First-principles data

With PBE+U, we obtain for GdCo6Ge6 [Cmcm] a net magnetization of 0.6 Bohr magnetons per atom. Calculations on LuMn6Sn4Ge2 [P6/mmm] with GGA-PBE yield a net magnetization of 0.9 Bohr magnetons per atom. Calculations on Fe2RhCo [Cmmm] (ε_biax = +1.5% in the (100) plane) with GGA-PBE yield a net magnetization of 2.1 Bohr magnetons per atom. With HSE, we obtain for a 2D sheet of FeTe (at the lattice parameters of FeSe) a net magnetization of 1.5 Bohr magnetons per atom.